| formula | symmetry | functional | volume [Å³/atom] |
|---|---|---|---|
| Ge2NiU2 | C2/m | r2SCAN | 18.7 |